DFT results

formula	case	theory	remark	average ΔE of reaction over the coverage range from zero to the present coverage [eV]
Ag(111) slab, initially bare, with H surface coverage of 4.6 atoms per square nanometre	reaction H(g) → H(surface), 0.86 nm² surface cell	RPBE//r²SCAN+rVV10	r2SCAN+rVV10 missed its lab check	-1.96
initially bare α-Al2O3(1-102), after replacing 8.2 O per nm² by S	reaction O(surface) + H2S(g) → S(surface) + H2O(g), 1.22 nm² surface cell	(RPA+rSE)@PBEsol//r²SCAN+rVV10	not checked against measurements; a rebuilt layer, which a real surface needn't reach	0.94
diamond(111), with one H on each top C atom, after adsorbing 18.3 O per nm²	reaction O(g) → O(surface), 0.88 nm² surface cell	rev-vdW-DF2//r²SCAN+rVV10	r2SCAN+rVV10 missed its lab check on metals	-4.55
F/4H-SiC(11-20) at 14.9 F per nm², starting from the bare surface	reaction HF(g) → F(surface) + 1/2 H2(g), 1.07 nm² surface cell	RPBE//r²SCAN+rVV10	r2SCAN+rVV10 missed its lab check on metals; a rebuilt layer, which a real surface needn't reach	-1.18